Computed values

C₈H₁₆N₂O₈S₂ [P1̄] (under 6 GPa pressure) was studied in r²SCAN+D3(BJ), where its longest distance from N to its first shell of neighbours equals 1.033 Å and its change in volume equals -14.98 %. Within DFT (r2SCAN), SrZrSbAsO₈ [Cm] is found to have a calculated band gap of 3.49 eV.